| Compound | Space group | Functional | Remark | net magnetization [Bohr magnetons per atom] |
|---|---|---|---|---|
| orthorhombic Al1 Cd1 Cs1 Te3 | #20 | r²SCAN | - | 0.00 |
| NiTe2 | R-3m | r²SCAN | - | 0.00 |
| BeO | Pnnm | r²SCAN | - | 0.00 |
| orthorhombic Ag1 I4 Sb1 | #74 | r2SCAN+rVV10 | - | 0.00 |
| rhombohedral Ba2 F5 Rb1 | #160 | HSE | - | 0.00 |
| orthorhombic Au2 P2 Tl1 | #63 | r2SCAN+rVV10 | - | 0.00 |
| orthorhombic Cl4 Co1 Na2 | #62 | r2SCAN+rVV10 | the magnetic order is undecided | 0.00 |
| hexagonal Br3 Cs1 Mn1 | #194 | r2SCAN+U | - | 0.00 |
| Ba2PCl | Pnma | r2SCAN+rVV10 | - | 0.00 |
| Tl2AgCuTe4 | I-4 | r²SCAN | - | 0.00 |
| tetragonal As2 O3 | #91 | r2SCAN+D4 | - | 0.00 |
| MgSeO3 | Pnma | GGA-PBE | - | 0.00 |
| tetragonal Bi1 I1 La4 O4 | #123 | r2SCAN+rVV10 | - | 0.00 |
| δ-AlO(OH) | #31 | r2SCAN0 | - | 0.00 |
| Cs2RbHgF5 | P4mm | r²SCAN | - | 0.00 |
| cubic B1 H4 Li1 | #216 | GGA-PBE | - | 0.00 |